First-principles data

crystal, symmetry, theory, hull distance [meV/atom], atomization energy per atom [eV atom⁻¹], ρ [g/cc], ΔEf with SOC [eV atom⁻¹]
C3H14F2N2O13S2U2, P21, r2SCAN+rVV10, 74, 4.65, 3.71, -1.428